Crystal	Space group	System	Functional	Result	measured
Cd2Hg2S3Se	Amm2	-	HSE06	theoretical lowest direct band-gap energy E_dir 1.020 eV; hole effective mass (harmonic mean over directions) 0.247 m₀	-
Cd2Si2P3Sb	C2	-	r2SCAN0	theoretical lowest direct band-gap energy E_dir 2.264 eV	-
CaPb2SnTe4	P4/mmm	-2.4% biaxial strain in the (001) plane	r2SCAN	theoretical lowest direct band-gap energy E_dir 0.787 eV	-
NaIrS2	R3m	-	BLYP	theoretical lowest direct band-gap energy E_dir 0.979 eV	-
MgZn2Te3	C2221	-	HSE06	theoretical lowest direct band-gap energy E_dir 2.473 eV	-
SrH2CaO2BrCl	Cm	on the lattice of SrH2PbO2BrCl	GW (G0W0 from PBEsol)	theoretical lowest direct band-gap energy E_dir 6.692 eV	-
zinc-blende GaN	F-43m	at 3 GPa	WC	theoretical lowest direct band-gap energy E_dir 1.755 eV	GaN (zincblende, F-43m) at ambient pressure: band gap 3.3 eV (0 K)
LiTaF6	Fm-3m	-	DD-PBE0	theoretical lowest direct band-gap energy E_dir 12.52 eV	-
Mg2Ga3AlO8	R3m	-2.25% biaxial strain in the (0001) plane	HSE06	theoretical lowest direct band-gap energy E_dir 5.180 eV	-
cobalt sulfarsenide (CoAsS)	P213	-	HSE06	theoretical lowest direct band-gap energy E_dir 2.063 eV	-
CaCdSi2N4	I-4	on the lattice of CaZnSi2N4	HSE06	theoretical lowest direct band-gap energy E_dir 4.569 eV	-
SnGeSeTe	R3m	at 1 GPa	DD-r2SCANH	theoretical lowest direct band-gap energy E_dir 0.566 eV	-
Rb2Sn2PSb	P3m1	-	HSE12	theoretical lowest direct band-gap energy E_dir 0.865 eV	-
Li2HfI6	R-3	-	rVV10	theoretical lowest direct band-gap energy E_dir 1.987 eV	-
Sr2PdO4	Cmmm	-	CAM-B3LYP	theoretical lowest direct band-gap energy E_dir 5.877 eV	-
InN	F-43m	at 5 GPa	r2SCANh	theoretical lowest direct band-gap energy E_dir 0.590 eV	InN (zincblende, F-43m) at ambient pressure: band gap 0.61 eV (direct)